Computed values

We ran Quantum ESPRESSO (PBE, charged gate) on H|Ge2Si1|H at −0.48% strain with 6×10¹² electrons per cm² and found that its Stark-effect gap shift ΔE$_g$ is 51 meV and its capacitance-equivalent SiO₂ thickness is 1.83 nm.
We ran VASP (PBE, rigid bands) on H|Ge1Si2|H at −2.5% strain with 22×10¹² electrons per cm² and found that its Stark-effect gap shift ΔE$_g$ is 89 meV, its gate bias voltage is 2.77 V and its capacitance-equivalent SiO₂ thickness is 1.67 nm.
We ran VASP (PBE, rigid bands) on Cl|Si5|NC at −2% strain with 16×10¹² holes per cm² and found that its Stark-effect gap shift ΔE$_g$ is -54 meV, its gate bias voltage is -2.11 V and its capacitance-equivalent SiO₂ thickness is 1.66 nm.
When H|Si2Ge1Si2|H at −0.5% strain with 24×10¹² holes per cm² is calculated with our DFT code (LDA, charged gate), the Stark-effect gap shift ΔE$_g$ is -53 meV, the gate bias voltage is -1.95 V and the capacitance-equivalent SiO₂ thickness is 1.80 nm.
When Br|Si2|F at +2% strain with 25×10¹² electrons per cm² is calculated with Quantum ESPRESSO (PBE, charged gate), the Stark-effect gap shift ΔE$_g$ is 0 meV.
When H|Ge5|H with 5×10¹² electrons per cm² is calculated with VASP (PBE, rigid bands), the Stark-effect gap shift ΔE$_g$ is -42 meV.
When H|Ge2|F at +0.5% strain with 5×10¹² electrons per cm² is calculated with VASP (PBE, rigid bands), the Stark-effect gap shift ΔE$_g$ is -48 meV.
When CN|Si2Ge1|H at +1% strain with 6×10¹² electrons per cm² is calculated with VASP (PBE, rigid bands), the Stark-effect gap shift ΔE$_g$ is -92 meV, the gate bias voltage is -2.77 V and the capacitance-equivalent SiO₂ thickness is 1.86 nm.
We ran our DFT code (LDA, charged gate) on CCH|Ge4|Cl with 10×10¹² electrons per cm² and found that its Stark-effect gap shift ΔE$_g$ is -49 meV and its gate bias voltage is 2.33 V.
We ran our DFT code (LDA, rigid bands) on H|Si2|H with 15×10¹² electrons per cm² and found that its Stark-effect gap shift ΔE$_g$ is -5 meV, its gate bias voltage is 1.94 V and its capacitance-equivalent SiO₂ thickness is 1.67 nm.
When CN|Ge2|CH3 at −2.5% strain with 22×10¹² holes per cm² is calculated with VASP (PBE, rigid bands), the Stark-effect gap shift ΔE$_g$ is 0 meV, the gate bias voltage is -5.77 V and the capacitance-equivalent SiO₂ thickness is 1.75 nm.
We ran our DFT code (LDA, rigid bands) on CN|Ge1Si1|CN with 20×10¹² electrons per cm² and found that its Stark-effect gap shift ΔE$_g$ is 23 meV.
We ran VASP (PBE, rigid bands) on Br|Ge3Si2|Br at −2% strain with 20×10¹² electrons per cm² and found that its Stark-effect gap shift ΔE$_g$ is 124 meV and its capacitance-equivalent SiO₂ thickness is 1.47 nm.
When the CH$_3$/Si$_3$Ge$_2$Si$_1$/H stack (strain +1.5%, hole sheet density 8E12 cm-2) is calculated with r²SCAN, the Stark-effect gap shift ΔE$_g$ is -190 meV.
When H|Ge1Si1|H at −2.5% strain with 6×10¹² holes per cm² is calculated with Quantum ESPRESSO (PBE, charged gate), the Stark-effect gap shift ΔE$_g$ is 61 meV.
When CH3|Si2|H at −0.7% strain with 8.5×10¹² electrons per cm² is calculated with our DFT code (LDA, charged gate), the Stark-effect gap shift ΔE$_g$ is -2 meV, the gate bias voltage is 2.29 V and the capacitance-equivalent SiO₂ thickness is 1.64 nm.